Task: estimate the HSE06-D3(BJ)//r2SCAN+rVV10 with a CCSD(T) cluster correction result for the reaction O-Si(OEt)3* + H2 → O-SiH(OEt)2* + EtOH (co-reactant's ligand exchange; following O-H* + Si(OEt)4 → O-Si(OEt)3* + EtOH; the grafted Si is bonded to one O of the surface) on OH-terminated α-cristobalite SiO2(101) with 4.9 OH nm⁻² as single silanols (1.63 nm² supercell) (remark: not checked against measurements).
Answer: E_ads before reaction (negative = bound) -0.06 eV, ΔE from infinitely separated reactants to infinitely separated products 1.32 eV, reaction energy from isolated reactants to adsorbed products (before desorption) 0.81 eV and gaseous product desorption energy 0.51 eV